[r2SCAN+SOC] Pt5GaP (P4/mmm): density of states within about 0.4 eV of the Fermi level = 0.212 states/eV per atom
[LDA] VCr2 (I4/mmm), (001) surface, 4.3 Å film (remark: doubtful): density of states within about 0.2 eV of the Fermi level = 1.406 states/eV per atom, spin polarisation near the Fermi level = 14.65 %, largest spin moment on one atom = 1.604 μB
[vdW-DF] Cu2O (Pn-3m), (311) surface, 3.8 Å film (remark: doubtful: it includes the strain energy of another functional's geometry): surface energy = 1.09 J/m²
[HISS] K2NaNbSe4 (I-42m), (100) face, film thickness 4.0 Å: electron affinity = 3.36 eV
[HSE12s] Rh2Pt (Pnma), (100) face, film thickness 5.4 Å (remark: doubtful: it includes the strain energy of another functional's geometry): surface energy = 2.58 J/m²
[SOGGA] La2ZnN2 (I4/mmm), C_N, substitution level 1/10 (remark: doubtful: the cells may differ in a second way, such as a distortion that only some of them made, so their differences needn't come from the stated change): density of states within about 0.4 eV of the Fermi level = 0.301 states/eV per atom
[r2SCAN] InSeO3F (P-1), (001) face, film thickness 13.0 Å: ionization potential = 7.31 eV
[PBEsol] Zr2AuAg (I4/mmm): elastic Debye temperature = 234.7 K
[r2SCAN] Li2Mg2BiAs (P-4m2), Cu_Mg, substitution level 1/8: substitution energy = 1.87 eV
[r2SCAN] V2WCr3 (Cmmm), (100) face, film thickness 8.3 Å: mean distance to the nearest neighbour = 2.487 Å, distance between the film's outermost nuclei = 6.219 Å, shortest distance between two atoms = 2.474 Å
[LDA] Mg3TiRh4 (P4/mmm): density of states within about 0.4 eV of the Fermi level = 0.424 states/eV per atom
[r2SCAN] Nb2WCrC2 (P4mm), (110) face, film thickness 4.4 Å: surface energy = 2.39 J/m²
[vdW-DF-cx] thortveitite-type Sc2Ge2O7, Pb_Sc, doped with 25% lead (remark: doubtful): net spin moment of the cell = 0.000 μB, largest spin moment on one atom = 0.000 μB
[LDA] Ge2BiSbSe5 (Cm), V_Sb×, supercell size: 36 atoms, reference: pure elements (remark: doubtful: it includes the strain energy of another functional's geometry): formation energy = 1.85 eV
[r2SCAN+rVV10] CdBr2 (R-3m), sheet, N = 2 layers: mean electron effective mass = 0.32 electron masses
[r2SCAN] SrMn2F6 (C2/m), (010) face, film thickness 4.1 Å (remark: not the ground state): net magnetic moment = 1.11 μB per atom